B3LYP-D4/C-PCM with no outer waters predicts that In(C$_7$H$_6$N$_2$)(H$_2$O)$_5$³⁺ (aq) (octahedral, singlet, ligand bound by 1 ring N, protonated at ring N; ligand, in any protonation state: benzimidazole) has a bond length from In to the ligand's ring N of 2.158 Å, a shortest bond length from In to water of 2.215 Å and a longest bond length from In to water of 2.223 Å.

B3LYP-D4/C-PCM with no outer waters predicts that In(C$_3$H$_4$N$_2$)(H$_2$O)$_5$³⁺ (aq) (octahedral, singlet, ligand bound by 1 ring N, protonated at ring N; ligand, in any protonation state: pyrazole) (remark: a structure keeps a stray imaginary mode) has a bond length from In to the ligand's ring N of 2.173 Å, a shortest bond length from In to water of 2.199 Å and a longest bond length from In to water of 2.225 Å.